| Formula | Space group | Functional | Volume [Å³/atom] |
|---|---|---|---|
| Cs6TaNbPo8 | P-43m | MS0 | 52.1 |
| Co3Al2Si | P4/mmm | DFT (r2SCAN) | 11.0 |
| Ga6Te2Se3S | Cm | PET-OMAD-S+D3(BJ) (machine-learned potential) | 23.9 |
| KNa5P2 | P-6m2 | DFT (PBEsol) | 25.3 |